First-principles data

hybrid DFT (HSE06) gives Al₃GaP₂As₂ (#2) a calculated band gap of 1.03 eV.
DFT (PBEsol) predicts that the Fe₅Zn(010) surface (#65) (film 17.8 angstroms in thickness) has a calculated band gap of 0.00 eV.